Computed values

W(110) on AlN(10−10) (wurtzite structure) by r2SCAN+rVV10 (remark: this method failed its lab check) → interface separation energy 3.16 J/m², work of adhesion W$_{ad}$ (at most 2γ_metal) 3.16 J/m², wetting angle 101 deg
Pmn2$_1$ AgCu$_2$PS$_4$ (110) covered by Pm-3m SrMg (111) by r2SCAN+rVV10 (remark: this method failed a lab check: work of separation) → work of separation per unit area 1.86 J/m²
C2/c Ta$_6$S (001)/Cmc2$_1$ Y$_3$GaO$_6$ (110) interface by r2SCAN+rVV10 with HSE06 band edges (remark: this method failed a lab check: a barrier's change between two metals on one substrate) → electron injection barrier 1.33 eV, hole injection barrier 4.11 eV
P6$_3$/mmc Zr$_3$Al$_3$C$_5$ (0001) covered by C2/m CuAl (10-1) by r2SCAN+rVV10 → work of separation per unit area 2.31 J/m², shortest interatomic distance across the interface 2.20 angstrom, contact potential difference V$_{CPD}$ 1.52 eV